With r2SCAN-D4//ωB97X-D3(BJ), we obtain for the gas-phase dissociative ionization e⁻ + InMe2(NH2) → InMe(NH2)⁺ + CH3 + 2 e⁻ (remark: not checked against measurements) a thermochemical threshold energy at 0 K of 8.75 eV.
With ωB97M-V//ωB97X-D3(BJ), we obtain for the I-loss channel forming CF2Br⁻ in DEA to gaseous CF2BrI (remark: not checked against measurements) a thermochemical threshold energy at 0 K of -0.31 eV.